Calculated properties

At the r2SCAN level, a neutral Al vacancy in TiAuAl2 (P4/mmm) (32-atom supercell, referenced to the pure elements) shows a formation energy of 2.1 eV.

At the TM level, a neutral La vacancy in LaGaSe2 (Pmn21) (32-atom cell, from the pure elements) (remark: doubtful: it includes the strain energy of another functional's geometry) shows a formation energy of 6.2 eV.